monoclinic Bi2Sr6Te3 (No. 12) by r2SCAN+rVV10 => formation energy -1.51 eV/atom
tetragonal Pa3Si (No. 139) by r²SCAN => formation energy -0.30 eV/atom